First-principles data

1. Ti$_2$SiGeO$_8$ (No. 44), -2% equibiaxial strain in (001): PET-OMat-S (machine-learned potential) E$_{strain}$ 8.459 meV per atom, mean biaxial stress (tension positive) -7.198 GPa
2. C, 2D sheet, in-plane ε$_{xx}$ = ε$_{yy}$ = -0.8%: SCAN E$_{strain}$ 4.850 meV per atom, mean in-plane 2D stress (positive = tensile) -3.617 N/m
3. GeSi$_3$O$_8$ (No. 71), (001) in-plane biaxial strain of +2.25%, no out-of-plane cell relaxation: PBEsol E$_{strain}$ 19.97 meV per atom, mean biaxial stress (tension positive) 16.49 GPa
4. TiSn3S6Se2 (Cm), -1.2% biaxial strain in the (001) plane: PBEsol E$_{strain}$ 1.948 meV per atom, mean biaxial stress (tension positive) -1.054 GPa